Calculated properties

compound & space group & system & measured & theory & remark & result \\
\hline
Al3 Cs1 & F222 & Sn dopant on an Al site (SnAl) (4-fold site), 1-in-18 replacement & - & r2SCAN meta-GGA & - & energy of substitution -0.31 eV \\
NiS & Fm-3m & (001) surface, 18.6 Å film & - & DFT (PBE) & - & WF 5.04 eV \\
zinc blende BP & F$\bar{4}$3m & - & band gap = 2.0 eV (298 K) & DFT (PBE) & - & computed band gap E$_{g}$ 1.26 eV \\
chalcopyrite NaPN$_{2}$ & I$\bar{4}$2d & Sb dopant on a P site (SbP), 1-in-8 replacement & - & DFT (PBEsol) & - & computed largest energy gap near the Fermi level 3.401 eV; computed energy of the lowest unoccupied state relative to the highest occupied state 3.401 eV \\
In1 N2 Sc1(0 1 0) surface & Pna2$_{1}$ & film 10.6 angstroms in thickness & - & DFT (PBE) & doubtful: it includes the strain energy of another functional's geometry & γ$_{surf}$ 1.40 J/m^2 \\
In1 N1 P3 Y3 & P4/mmm & - & - & r2SCAN meta-GGA & - & average DOS within approximately ±0.4 eV of the Fermi level 0.181 states/eV per atom \\
N2 O1 Si1 Zr1 & Cc & - & - & DFT (PBEsol) & - & crystallographic density D$_{x}$ 3.535 g/cm3; mean nearest-neighbour distance 1.731 Å; cell length a 10.12 Å; unit-cell parameter b 5.670 Å; cell parameter along the c axis 5.347 Å; lattice angle β of the conventional cell 91.31 ° \\
Ba2 La1 Nb1 O6 & C2/m & neutral Nb antisite on the La site (NbLa), relative to the pure elements, supercell of 40 atoms & - & r²SCAN+D3(BJ)-ATM & doubtful: it includes the strain energy of another functional's geometry & formation enthalpy 3.26 eV \\
Cd1 Li1 & P$\bar{6}$m2 & Mg dopant on a Cd site (MgCd), 1-in-18 replacement & - & DFT (PBE) & - & average DOS within approximately ±0.4 eV of the Fermi level 0.391 states/eV per atom \\
Mo1 S3 Se2 Te1 W2 & - & 2D form & - & DFT (PBEsol) & - & computed band gap E$_{g}$ 1.61 eV \\
Sb4Se3Te3 & - & S substituting for Te (site 3 of 3) in a sheet, 1 in 6 & - & r2SCAN meta-GGA & doubtful & E$_{vac}$ − E$_{VBM}$ 5.28 eV \\
N2 Ta1 W1 & Imm2 & neutral Ta antisite on the W site (TaW), relative to the pure elements, supercell of 32 atoms & - & PET-MAD-S 1.6 (machine-learned potential) & - & formation enthalpy -2.40 eV \\